compound, symmetry, system, method, result
Ba2Al2Se5, P-3m1, -, optB88-vdW, elastic stiffness c33 81.85 GPa; elastic stiffness c44 26.60 GPa; Voigt-Reuss-Hill Poisson ratio ν_VRH 0.409
trigonal V2Ru, P-3m1, -, DFT-HSE06, elastic stiffness c33 391.0 GPa; elastic stiffness c44 157.7 GPa; Voigt-Reuss-Hill Poisson ratio ν_VRH 0.305; polycrystalline P-wave velocity 7.053 km s⁻¹; transverse wave speed c_T in a polycrystalline solid 3.733 km s⁻¹; Debye temperature from elastic constants 528.6 K
tetragonal La4Zn2O, I4/mmm, -, DFT-HSE06, elastic stiffness c33 88.28 GPa; elastic stiffness c44 15.44 GPa; Voigt-Reuss-Hill Poisson ratio ν_VRH 0.313; polycrystalline P-wave velocity 3.807 km s⁻¹; transverse wave speed c_T in a polycrystalline solid 1.987 km s⁻¹; Debye temperature from elastic constants 220.1 K
cristobalite-type BPO4, I-4, at 12 GPa, DFT-PBEsol, elastic stiffness c33 236.5 GPa; elastic stiffness c44 101.6 GPa; Voigt-Reuss-Hill Poisson ratio ν_VRH 0.220; polycrystalline P-wave velocity 7.847 km s⁻¹; transverse wave speed c_T in a polycrystalline solid 4.700 km s⁻¹; Debye temperature from elastic constants 744.2 K